O-deficient, C-doped tetragonal Hf0.5Zr0.5O2 (P42/nmc) with 1.56% C on anion sites and 1.56% compensating vacancies on O sites, stress-free, Hf16Zr16CO62 SQS supercell, one configuration by r2SCAN (remark: not checked against measurements; the tetragonal cell is distorted, and is tetragonal only on average; the cell is held, and may deform if free) → ⟨ε∞⟩ 5.02
monoclinic Hf0.5Zr0.5O2 of space group P21/c doped with Gd (12.5% of cation sites) and Si (6.25% of cation sites), compensated by vacancies on 3.12% of O sites, stress-free, Hf13Zr13Gd4Si2O62 SQS supercell, one configuration by PBEsol (remark: not checked against measurements) → ⟨ε∞⟩ 4.85
polar orthorhombic (Pca21) HfO2 with La on 6.25% of the cation sites and V on 6.25% of the cation sites, stress-free, one quasi-random Hf28La2V2O64 cell by LDA (remark: not checked against measurements) → ⟨ε∞⟩ 5.43
m-phase HfO2 (P21/c) containing silicon at 6.25% and tin at 6.25% of all cations, stress-free, Hf28Si2Sn2O64 SQS supercell, one configuration by r2SCAN (remark: not checked against measurements) → ⟨ε∞⟩ 4.46
tetragonal (P42/nmc) HfO2 with Y on 12.5% of the cation sites and compensating vacancies on 3.12% of the O sites, with the dopants filling adjacent cation planes in turn, normal to the polar phase's b axis, stress-free, Hf28Y4O62 cell by r²SCAN+rVV10 (remark: not checked against measurements; the tetragonal cell is distorted, and is tetragonal only on average) → ⟨ε∞⟩ 4.62
cation-codoped polar orthorhombic ZrO2 containing La (3.12% of cation sites) and V (3.12% of cation sites), stress-free, Zr30LaVO64 SQS supercell, one configuration by r²SCAN+rVV10 (remark: not checked against measurements) → ⟨ε∞⟩ 5.13
Gd-substituted polar orthorhombic Hf0.75Zr0.25O2 with Gd on 6.25% of cation sites and 1.56% of the O sites vacant to compensate it, stress-free, Hf23Zr7Gd2O63 SQS supercell, one configuration by r²SCAN+rVV10 (remark: not checked against measurements) → ⟨ε∞⟩ 4.76
vacancy-compensated Gd-doped Hf0.25Zr0.75O2 (monoclinic, P21/c) with 6.25% Gd on cation sites and 1.56% vacancies on O sites, stress-free, Zr23Hf7Gd2O63 SQS supercell, one configuration by r²SCAN+rVV10 (remark: not checked against measurements) → ⟨ε∞⟩ 4.73
m-phase Hf0.5Zr0.5O2 (P21/c) containing magnesium at 6.25% and tantalum at 12.5% of all cations, stress-free, Hf13Zr13Ta4Mg2O64 SQS supercell, one configuration by PBEsol (remark: not checked against measurements) → ⟨ε∞⟩ 5.15
tetragonal (P42/nmc) phase of HfO2 doped with Mg on 6.25% of cation sites, with 3.12% of the O sites vacant for charge compensation, εxx = εyy = -2% referred to the polar phase's (001) plane, this phase's own lowest-energy orientation, one SQS realization, Hf30Mg2O62 by r²SCAN+rVV10 (remark: not checked against measurements; the tetragonal cell is distorted, and is tetragonal only on average) → ⟨ε∞⟩ 4.62
tetragonal (P42/nmc) Hf0.5Zr0.5O2 with Sr on 6.25% of the cation sites and W on 6.25% of the cation sites, stress-free, one quasi-random Hf14Zr14Sr2W2O64 cell by r²SCAN+rVV10 (remark: not checked against measurements; the tetragonal cell is distorted, and is tetragonal only on average) → ⟨ε∞⟩ 4.90
ZrO2, tetragonal, S.G. P42/nmc, cation sites 6.25% Y and 3.12% Mo, stress-free, Zr29Y2MoO64 SQS supercell, one configuration by PBEsol (remark: not checked against measurements) → ⟨ε∞⟩ 5.59
cation-codoped polar orthorhombic Hf0.5Zr0.5O2 containing Ge (6.25% of cation sites) and Ce (6.25% of cation sites), stress-free, Hf14Zr14Ge2Ce2O64 SQS supercell, one configuration by HSE06 (remark: not checked against measurements) → ⟨ε∞⟩ 4.57
m-phase HfO2 (P21/c) containing scandium at 6.25% and molybdenum at 3.12% of all cations, stress-free, Hf29Sc2MoO64 SQS supercell, one configuration by r2SCAN (remark: not checked against measurements) → ⟨ε∞⟩ 4.68
m-phase HfO2 (P21/c) containing aluminum at 12.5% and molybdenum at 6.25% of all cations, stress-free, Hf26Al4Mo2O64 SQS supercell, one configuration by r²SCAN+rVV10 (remark: not checked against measurements) → ⟨ε∞⟩ 4.66
HfO2 (polar orthorhombic, No. 29) doped with Y on 3.12% of cation sites and H on 1.56% of anion sites, stress-free, Hf31YO63H SQS supercell, one configuration by r²SCAN+rVV10 (remark: not checked against measurements) → ⟨ε∞⟩ 4.72